Simulation summary

[GGA-PBE] HfZrSSe₃ in P3m1, #156, neutral Se antisite on the S site (SeS), 24-atom supercell at +0.75% equibiaxial strain parallel to (0001), pure elements as reservoirs (remark: doubtful: it includes the strain energy of another functional's geometry): formation energy = 0.43 eV
[GGA-PBEsol] ordered AlP₀.₇₅As₀.₂₅ in R3m, #160: bulk modulus = 83 GPa
[rVV10] ordered Ga₀.₄Al₀.₆As in Cm, #8, substitutional Si on the Ga site (SiGa) (site 2 of 2), 1 of 6 replaced (remark: doubtful: it includes the strain energy of another functional's geometry): substitution energy = 1.42 eV
[GGA-PBEsol] GaAl₃As₂SbP in Pm, #6: volume = 23.6 Å³ per atom